Simulation summary

Q: What does rev-vdW-DF2 give for a parallel bilayer of WS2 in AbA BcB stacking (under a vertical pressure of 1 GPa, sites lettered from the bottom, anions in capitals) (remark: not checked against measurements)?
A: The dipole potential step (upper vacuum relative to lower vacuum) is -76.9 mV, the rigid-layer shear (C) mode frequency is 20.6 cm^-1, the rigid-layer compressional mode frequency is 35.2 cm^-1, the energy difference between the two topmost valence bands at K is 87 meV and the ΔV (electrostatic potential averaged over atomic sites, top layer − bottom layer) is -75.5 mV.

Task: estimate the HSE06-D3(BJ) on r2SCAN+rVV10 geometries result for a bilayer of α-In2Se3 (fourfold side up) on α-In2Se3 (fourfold side down) in AbBcA BaCcB stacking (under a vertical pressure of 1 GPa, sites lettered from the bottom, anions in capitals) (remark: not checked against measurements; a layer's own planes slip at some shifts, so it may keep its form only by symmetry).
Answer: dipole potential step (upper vacuum relative to lower vacuum) 21.2 mV

Task: estimate the HSE06-D3(BJ) on r2SCAN+rVV10 geometries result for multilayer MoS$_{2}$ (layers: 5, stacking: AbA BaB AcA BaB AbA) (atomic planes listed from the bottom, A/B/C for anions and a/b/c for cations) (remark: not checked against measurements).
Answer: dipole potential step (upper vacuum relative to lower vacuum) 0.0 mV and out-of-plane 2D polarization (positive upward) 0.000 pC/m

Task: estimate the HSE06-D3(BJ) on r2SCAN+rVV10 geometries result for a bilayer of WSSe (Se-W-S from the bottom) on MoSSe (S-Mo-Se from the bottom) in AbA BaB stacking (sites lettered from the bottom, anions in capitals, strained to a common lattice) (remark: not checked against measurements).
Answer: dipole potential step (upper vacuum relative to lower vacuum) 61.0 mV

Q: What does HSE06-D3(BJ) on r2SCAN+rVV10 geometries give for a bilayer of α-In2Se3-type Ga2S3 (fourfold side down) in AbBcA AcCbA stacking (atomic planes listed from the bottom, A/B/C for anions and a/b/c for cations) (remark: not checked against measurements)?
A: The dipole potential step (upper vacuum relative to lower vacuum) is -3316.7 mV.

Q: What does optB86b-vdW give for an antiparallel bilayer of SnS2 on ZrS2 in AbC CbA stacking (sites labeled bottom to top, uppercase for anions and lowercase for cations, strained to the same lattice parameter) (remark: not checked against measurements)?
A: The dipole potential step (upper vacuum relative to lower vacuum) is 98.4 mV.

Q: What does HSE06-D3(BJ) on r2SCAN+rVV10 geometries give for an antiparallel bilayer of PtSe2 on SnS2 in AbC CbA stacking (sites labeled bottom to top, uppercase for anions and lowercase for cations, strained to the same lattice parameter) (remark: not checked against measurements)?
A: The dipole potential step (upper vacuum relative to lower vacuum) is -40.7 mV.

Task: estimate the rev-vdW-DF2 result for a bilayer of α-In2Se3-type Ga2Se3 (fourfold side down) in AbBcA CbBaC stacking (atomic planes listed from the bottom, A/B/C for anions and a/b/c for cations) (remark: not checked against measurements; rough, as the gap is nearly or fully closed).
Answer: dipole potential step (upper vacuum relative to lower vacuum) -1986.0 mV, rigid-layer shear (C) mode frequency 12.6 cm^-1 and rigid-layer compressional mode frequency 22.5 cm^-1

Q: What does optB86b-vdW give for an antiparallel bilayer of HfS2 on ZrS2 midway between AbC AcB and AbC BaC stacking (sites labeled bottom to top, uppercase for anions and lowercase for cations, strained to the same lattice parameter) (remark: not checked against measurements)?
A: The dipole potential step (upper vacuum relative to lower vacuum) is 26.0 mV.

Task: estimate the HSE06-D3(BJ) on r2SCAN+rVV10 geometries result for a two-layer MoSe$_{2}$/WSSe heterostack (bottom to top: MoSe$_{2}$, then Se-W-S, on sites AbA BaB) (sites labeled bottom to top, uppercase for anions and lowercase for cations, strained to the same lattice parameter) (remark: not checked against measurements).
Answer: dipole potential step (upper vacuum relative to lower vacuum) -708.2 mV

Task: estimate the optB86b-vdW result for a van der Waals stack of two identically oriented BN monolayers in the Ab Bc arrangement (4 GPa out-of-plane compression, bottom-to-top site notation, anions capitalized) (remark: not checked against measurements).
Answer: dipole potential step (upper vacuum relative to lower vacuum) 249.8 mV, rigid-layer shear (C) mode frequency 51.5 cm^-1, rigid-layer compressional mode frequency 134.5 cm^-1 and ΔV (electrostatic potential averaged over atomic sites, top layer − bottom layer) 242.2 mV

Task: estimate the rev-vdW-DF2 in Quantum ESPRESSO on VASP's geometries result for the AbA BaB stacking configuration of the H-WSTe-on-WSe$_{2}$ bilayer (S-W-Te, S facing WSe$_{2}$) (sites labeled bottom to top, uppercase for anions and lowercase for cations, strained to the same lattice parameter) (remark: not checked against measurements; a Janus layer's step is sensitive to this code's pseudopotentials).
Answer: dipole potential step (upper vacuum relative to lower vacuum) 1319.6 mV

Task: estimate the rev-vdW-DF2 in Quantum ESPRESSO on VASP's geometries result for an antiparallel bilayer of MoSe2 in AbA BaB stacking (sites lettered from the bottom, anions in capitals) (remark: not checked against measurements).
Answer: dipole potential step (upper vacuum relative to lower vacuum) 0.0 mV

Task: estimate the rev-vdW-DF2 result for the AbA BaB stacking configuration of the H-MoSTe-on-MoSe$_{2}$ bilayer (Te-Mo-S, Te facing MoSe$_{2}$) (sites labeled bottom to top, uppercase for anions and lowercase for cations, strained to the same lattice parameter) (remark: not checked against measurements).
Answer: dipole potential step (upper vacuum relative to lower vacuum) -1306.4 mV, rigid-layer shear (C) mode frequency 19.9 cm^-1 and rigid-layer compressional mode frequency 30.9 cm^-1

Q: What does rev-vdW-DF2 give for 1L WSSe (S-W-Se, S side down) on 1L WSe$_{2}$ in the AbA CbC configuration (sites labeled bottom to top, uppercase for anions and lowercase for cations, strained to the same lattice parameter) (remark: not checked against measurements)?
A: The dipole potential step (upper vacuum relative to lower vacuum) is 621.2 mV, the rigid-layer shear (C) mode frequency is 11.8 cm^-1 and the rigid-layer compressional mode frequency is 24.6 cm^-1.

Task: estimate the HSE06-D3(BJ) on r2SCAN+rVV10 geometries result for two-layer InSe in parallel orientation (lower layer AbbA, upper layer BccB) (4 GPa out-of-plane compression, bottom-to-top site notation, anions capitalized) (remark: not checked against measurements).
Answer: dipole potential step (upper vacuum relative to lower vacuum) -1.6 mV